Calculated properties

| compound | case | method | remark | closest Pt-Si separation at the solute atom [Å] | closest Pt-Cu separation at the solute atom [Å] | Q_Bader(Pt solute) [e] | Hirshfeld-partitioned magnetic moment of solute Pt [μB] | Voronoi polyhedral volume of the Pt solute atom [Å3] |
|---|---|---|---|---|---|---|---|---|
| Pt at the Cu(111)/3C-SiC(111) coincidence interface with Si-terminated SiC | most stable site, one solute atom per 0.72 nm², matched at 13:9 surface cells, rotated by 13.9°, SiC strained by -1.4% and -1.4% | DFT (r2SCAN) | an idealized interface, with no sites tried inside the SiC | 2.33 | 2.56 | -1.16 | 0.00 | 12.6 |